Q: What does r2SCAN+D4 give for rubidium iodate (R3m) (lattice fixed to that of CsIO3)?
A: The static ε_r is 9.1.

Task: estimate the DFT-r2SCAN result for AlIn3As4 (Pmm2).
Answer: volume per atom 26.9 Å^3/atom

Q: What does DFT-r2SCAN give for Li3NaB2F10 (C2/m)?
A: The mean separation ⟨d⟩ between sodium and its 6 closest neighbors is 2.232 Å.

Q: What does DFT-PBEsol give for Mg3Cd3Zn4Sn2 (I4/mmm) (remark: doubtful: the cell and its end members may not have kept one structure)?
A: The mixing energy relative to Mg3Zn2Sn and Cd3Zn2Sn in the P4/mmm structure is -19.54 meV per atom.

Q: What does DFT-PBEsol give for Ga7P2Bi3Sb2 (R3m)?
A: The volume per atom is 27.3 Å^3/atom.

Q: What does PBEsol+D3(BJ) give for CdBe4SSe4 (Imm2)?
A: The hole eff. mass (directional harmonic avg.) is 0.400 m0.

Task: estimate the r2SCAN+D4 result for Al5P2AsSb2 (R3m).
Answer: calculated band gap E_g 0.61 eV

Q: What does DFT-PBEsol give for SrCa4O5 (C2/m) (-1.6% biaxial strain in the (001) plane)?
A: The wavenumber of the lowest-lying optical phonon at the Brillouin zone centre (negative if imaginary) is 134.1 cm-1, the one-third of the trace of the high-frequency dielectric tensor is 3.880 and the long-wavelength index of refraction (isotropic average) is 1.970.

Q: What does PET-MAD-S 1.6 (machine-learned potential) give for TiScN2 (R-3m)?
A: The C44 is 181.2 GPa, the ν_VRH is 0.205, the polycrystalline longitudinal sound velocity is 9.729 km s⁻¹, the transverse elastic wave velocity in the polycrystal is 5.926 km s⁻¹ and the θ_D^el is 894.2 K.

Task: estimate the SevenNet-l3i5 (machine-learned potential) result for GaHfSc2 (P4/mmm).
Answer: volume per atom 21.6 Å^3/atom

Q: What does HSE12s give for Tl3Na2Br5 (C2/m)?
A: The calculated band gap E_g is 3.26 eV.

Q: What does DFT-HSE06 give for AuCa2P (Fm-3m)?
A: The calculated minimum direct band gap is 0.642 eV.